Calculated properties

Calculations on a substitutional S impurity at the N site adjacent to a substitutional Li impurity at the Al site in aluminium nitride (charge +1, spin 1, about Cs symmetry, nucleus: Al with 4 N at 1.86 to 1.93 Å, 1.93 Å from the atom with the most spin, mean of 2 alike) with PBEsol on HSE06 geometries yield a ²⁷Al CQ of 6.36 MHz and a spin density integrated over the atom's Voronoi cell of 0.005 electrons.
With r2SCAN molecular dynamics, we obtain for the recoil ejection of IrO from the surface of Ir(111), with a quarter layer of O in fcc hollows (2×2) (IrO kicked as a unit along the outward surface normal, shared ligands included, bound by 9 Ir-Ir and 2 O-Ir bonds, Ir 1.22 Å below the topmost atom, 1.02 nm² supercell, T = 0 K, one 9.908 eV recoil trajectory) an atomic-sphere magnetic moment of the IrO group at t = 202.57 fs of 2.49 μ_B and an atomic-sphere magnetic moment of the IrO group at t = 258.25 fs of 2.60 μ_B.
With harmonic transition-state theory on r2SCAN+rVV10//rev-vdW-DF2, we obtain for the reaction SiH3N(CH3)2* → N(CH3)2* + SiH3* on Ru/Si-terminated CsCl-type RuSi(110) precovered with 3.1 PF3 per nm² (surface cell area 0.97 nm²) (remark: the same calculation in rev-vdW-DF2 missed its lab check on clean surfaces' barriers; the surface itself rearranges; no saddle was found on the path; may be too fast, as any rise to the separated fragments isn't counted) a log10 of the forward rate coefficient in s⁻¹ at 200 °C of 2.1, a log10 of the forward rate coefficient in s⁻¹ at 300 °C of 4.0, a log10 of the forward rate coefficient in s⁻¹ at 400 °C of 5.3 and a log10 γ (reaction probability per gas-phase collision with the surface, no blocking by the layer, 300 °C) of -0.1.
With r2SCAN, we obtain for a Zn atom (bonded to 4 O and 1 H; to 4 O without the defect; 2.00 Å from the defect) at an O vacancy with one H 2.2 Å away (charge -1; as H on metal; the missing O was bonded to 1 Ga and 2 Zn; the metals nearest to the vacant site are Zn at 1.6 Å, Ga at 1.7 Å, Zn at 1.7 Å, Zn at 2.7 Å and Zn at 3.3 Å) in amorphous InGaZnO4 (remark: not checked against measurements; a learned potential made the glass; it may ionize in a larger cell; metals trap two of the electrons, and in HSE06 such forms are almost never as stable as charge +1; without the cell's charged background, about 0.2 eV higher per unit of positive charge; with the core hole its sign may differ) an initial-state zinc 1s core-electron binding energy minus its mean value in the film without defects of 0.33 eV and a Zn 1s binding energy shift in the initial-state approximation, relative to the same atom without the defect of 0.07 eV.
With r2SCAN ΔSCF, we obtain for Ge at a substitutional site adjacent to Al at a substitutional site in diamond (carbon) (charge +1, atom: Al with 9 C at 1.77 to 2.18 Å and 1 Ge at 2.25 Å, part of the defect) (remark: such values missed their lab check, which had only other elements; one k-point can split like atoms by about 0.3 eV) an Al 2p BE shift referenced to the aluminum-on-carbon defect with charge -1 of 5.09 eV, an initial-state contribution to the Al 2p core-level shift relative to substitutional Al on the C site in charge state -1 of 5.10 eV and a final-state relaxation contribution to the Al 2p BE shift (reference: Al on the C sublattice at charge -1) of -0.01 eV.
With rev-vdW-DF2, we obtain for an ordered monolayer of the carboxylic acid C12H25NO2 (R-COOH → RCOO* + ½ H2, R = 11-aminoundecyl) on clean NiAl(110) (molecules packed at 4.33 per nm², 1 to a cell) (remark: not checked against measurements) a ΔE_rxn per molecule (vs uncoated surface + gas, negative if favourable) of -2.51 eV, an area-normalized reaction energy with respect to the uncoated substrate and the vapor (negative values favorable) of -10.9 eV/nm² and a work function of the surface without the monolayer of 4.90 eV.
Calculations on a substitutional Ti impurity at the Ga site in gallium(III) phosphide (charge -1, spin 1, about Td symmetry, nucleus: Ti with 4 P at 2.45 Å, part of the defect and with the most spin) with HSE06 (remark: transition-metal guests' couplings missed their lab check; much of the isotropic part may be the PAW potential's error; the orbital term is left out, and may be large) yield a ⁴⁷Ti principal hyperfine coupling constant (smallest in magnitude) of 22.6 MHz, a ⁴⁷Ti principal hyperfine coupling constant (intermediate in magnitude) of 22.6 MHz, a largest-magnitude principal value of the ⁴⁷Ti hyperfine tensor of 22.6 MHz and a core spin-polarisation contribution to the ⁴⁷Ti Fermi contact term of 41.9 MHz.
With DD-r2SCAN + one-dimensional multiphonon theory with HSE06 coupling, we obtain for Y on Ti's site in anatase TiO2 [I41/amd] (net spin 1 μB at charge 0 and 0 μB at charge -1) (remark: the same atoms are lower as another defect; other routes probably dominate; such values missed their lab check badly, and real capture can be far faster) a direct nonradiative multiphonon electron capture cross section at T = 300 K, initial charge state 0 of 3.3e-22 cm².
Calculations on the reaction Si-O + HCl → Si-Cl + H-O of one molecule with one Si-O bond in amorphous SiOₓ with x = 1.75 (modelled as Si40O70) (at one 1.62 Å bond picked as typical, with the attacked Si bonded to 3 O and 1 Si, and the leaving O to 2 Si at an angle of 156° to the bond, with the molecule beside it, before it reacts) with r2SCAN+rVV10 (remark: the glass is a bond-switching model) yield a Bader charge on the attacked Si atom of 2.39 e, a QTAIM charge of the leaving O atom of -1.63 e, a q_Bader(Cl of the molecule) of -0.32 e and a net Bader charge on the transferring H of 0.32 e.
Calculations on an In atom (bonded to 6 O; 2.65 Å from the defect) at an O vacancy holding two H (charge +2; as one H on metal and a hydroxyl; the missing O was bonded to 1 In and 2 Ga; nearest metals Ga at 2.0 Å, Ga at 2.1 Å, In at 2.4 Å, In at 3.0 Å and Ga at 3.7 Å) in amorphous In-Ga oxide (In:Ga = 2:1) with HSE06 on r2SCAN geometries (remark: such values missed their lab check, which had only other elements; a learned potential made the glass) yield a ¹¹⁵In NQCC (C_Q) of 266 MHz.
Calculations on thermal ALD of W from Cp2WH2 and H2O2 (precursor first) on W(110) (doses: 10 Pa for 2 s then 100 Pa for 10 s, with 5 s purges) with a mean-field microkinetic model on optB88-vdW//rev-vdW-DF2 (worse than guessing on published processes) (remark: this model missed its lab check; the precursor already loosens a ligand as it lands; the model has no sink for the precursor's carbon, so any that stays limits growth; saturation is unsure, as dense layers rebuild the surface; no growth of W, with solid W17O47 favoured; that may be false, as this functional puts deposition too far uphill) yield a net W atom uptake per ALD cycle at 100 °C of 0.00 atoms/nm² and a net W atom uptake per ALD cycle at 200 °C of 0.00 atoms/nm².
Calculations on the aqueous cleavage of the Si-H bond of SiH(CH3)2-H (a cluster model of hydrogen-rich SiC or SiCO) by water (3 additional explicit water molecules, pure water, direct pathway without an adduct) with LC-ωPBE-D3(BJ)/SMD//B3LYP-D4 (remark: this method missed its lab check) yield a Δ‡G at 25 °C (greatest increase from the reactants or any preceding local minimum) of 147.3 kJ mol⁻¹ and a log10 of the Eyring rate constant per bond (s⁻¹) in pure water at 25 °C of -13.0.
Calculations on a Mn interstitial defect in iridium dioxide [P42/mnm, no. 136] with optB86b-vdW on r2SCAN geometries (remark: not checked against measurements) yield a solution energy of Mn relative to bulk Mn of 1.51 eV.
Calculations on a primary Se recoil in tungsten(IV) selenide (2H stacking, CN = 3 (W), N = 150 atoms, T = 0 K, lattice from r2SCAN+rVV10, recoil tilted ~3° from [10-10], 65° from the vector to a bonded atom, impact parameter b = 1.5 Å for the W 3.9 Å downrange, E_PKA = 51.4 eV, single run) with RPBE on r2SCAN geometries (remark: not checked against measurements) yield a stored energy of the relaxed damage of 7.36 eV.
Calculations on B on Si's site next to Mg on Si's site in β-Si3N4 [P63/m] (in its lowest form at each charge) with DD-r2SCAN (remark: the supercell may bias an open shell's anisotropy; not checked against measurements) yield a formation energy shift per percent of tensile biaxial (001) strain, q = -2, at EF = EV of -78 meV/%, a strain sensitivity of the defect formation energy under [100] uniaxial tensile stress, signed minimum over orientations (q = -2, Fermi level at VBM) of -72 meV/% and a strain coefficient of the formation energy (tension positive) for uniaxial loading along [100] with free lateral relaxation, most positive over orientations, charge -2, Fermi level at EV of 26 meV/%.
Calculations on H_i near the a-HfO2/1L-MoS2 interface (interface 1, 0.3 Å deep in monolayer MoS2, binds 1 O when in charge state +1 and 1 Hf when in charge state -1) with HSE06+D3(BJ) (remark: one site in one model; one charge is only metastable; its depth differs with its charge; this method missed its lab check; includes rebonding) yield a ΔQ (+1/-1) of 10.0 amu^½ Å.